First-principles data

When [Pb(C6H4O2)2]²⁻ in aqueous solution (distorted seesaw, singlet, ligand bound by 4 phenolic O; ligand, in any protonation state: catecholate) is calculated with ωB97M-V/SMD//B3LYP-D4 with no outer waters, the intrinsic atomic orbital partial charge on lead is 1.09 e and the mean intrinsic atomic orbital charge per catecholate ligand is -1.54 e.